- NH$_2$NH/Rh(211) precovered with hfac at a density of 1.7 nm⁻², 1.78 nm² cell, hfac: hexafluoroacetylacetonate: rev-vdW-DF2 (remark: this method missed its lab check on clean surfaces; the layer rearranges into a higher form than its reference, and a lower one may exist; the layer has a lower arrangement that the search missed; the search may have missed a lower arrangement of the layer) ΔE$_{form}$ (ref. NH$_3$(g) and H$_2$(g)) 0.19 eV
- Si–O bond cleavage in SiF$_3$-OSi(OH)$_3$ (a cluster model of SiO$_2$) by H$_3$PO$_4$ in aqueous solution, no further explicit solvent waters, etchant at 1 M, associative pathway: r²SCAN-D4/SMD//B3LYP-D4 (remark: this method missed its lab check) free energy of the pre-reaction complex with respect to the isolated reactants at 25 °C 5.2 kJ/mol, activation free energy from the separated reactants to the first transition state (Si–O bond formation) at 25 °C 15.5 kJ/mol, Gibbs free energy of the first intermediate (adduct) relative to the separated reactants at 25 °C 8.5 kJ/mol, Gibbs free energy change from the separated reactants to the second intermediate, an adduct, at 25 °C 44.3 kJ/mol, ΔG(TS3, Si–O cleavage) vs. separated reactants at 25 °C 54.9 kJ/mol, ΔG$_{PC}$ relative to isolated reactants (T = 25 °C) 30.8 kJ/mol
- 2H-MoSe2 (P63/mmc), Er on Mo's site: r²SCAN+rVV10 with HSE06 band edges (remark: the carriers may be the host's own; this method missed its lab check on levels) zero-phonon line energy E$_{ZPL}$ for capture of an electron by the defect with charge 0 1.06 eV, Franck-Condon shift d$_{FC}$ for capture of an electron by a center of charge 0 0.02 eV, luminescence band width at room temperature for capture of an electron by the defect with charge 0 0.08 eV
- amorphous In-Ga-Zn oxide (In:Ga:Zn = 4:1:1), Ga atom (neighbours O at 1.80, 1.83 and 1.90 Å; H at 1.69 Å; nearest metal Zn at 2.87 Å; 1.6 Å from the defect) at an O vacancy holding one H (charge +1; as H on metal; the missing O was bonded to 2 In, 1 Ga and 1 Zn; nearest metals Ga at 1.6 Å, Zn at 2.1 Å, In at 2.4 Å, In at 2.5 Å and Ga at 3.2 Å): LAK on r²SCAN geometries (remark: such values missed their lab check; a learned potential made the glass) ⁷¹Ga quadrupole coupling constant (C_Q) 23.1 MHz, EFG tensor asymmetry 0.75
- pristine hexagonal-phase La$_2$O$_3$(0001) slab after HCl adsorption at 7.5 per nm², in-plane supercell area: 1.20 nm2: r²SCAN+rVV10 (remark: a rebuilt layer, which a real surface needn't reach; from a provisional projection) mean ICOHP per Cl-La bond, added Cl with 3 La neighbors -2.13 eV, mean BO(Cl–La) by ICOBI, added Cl bonded to 3 La 0.33
- Mo(N(CH3)2)4 adsorbed on Mo(321) precovered with 6.6 CO per nm², periodic surface cell of 1.67 square nanometres: RPBE//rev-vdW-DF2 (remark: the same calculation in rev-vdW-DF2 missed its lab check on clean surfaces; the layer rearranges into a higher form than its reference, and a lower one may exist; an adsorbed state may be short-lived) ΔΔE_ads vs. clean surface (positive = weaker binding) 1.51 eV
- clean Ru(0001) surface, Cr atom (bonded to 6 C, and to 3 Ru of the surface) of intact adsorbed Cr(CO)6, surface coverage 0.99 nm⁻²: PBEsol ΔSCF on r²SCAN+rVV10 geometries (remark: not checked against measurements; at best metastable, as a reacted form is lower; less sure for a transition metal in a compound) work-function-corrected Cr 2p3/2 binding energy shift vs. Cr with 6 bonded C neighbours in Cr(CO)$_6$ vapour (Φ of the adsorbate-free surface added) -2.19 eV
- amorphous In-Ga-Zn oxide (In:Ga:Zn = 2:3:1), Zn atom (bonded to 4 O; 3.56 Å from the defect) at interstitial H (charge +1; as a hydroxyl; nearest metals Ga at 2.4 Å, In at 2.5 Å, Ga at 2.5 Å, Ga at 2.8 Å and Ga at 3.0 Å): r2SCAN (remark: such values missed their lab check; a learned potential made the glass; includes a lasting rearrangement of the glass) zinc-67 quadrupolar coupling C_Q 11.4 MHz, EFG tensor asymmetry 0.31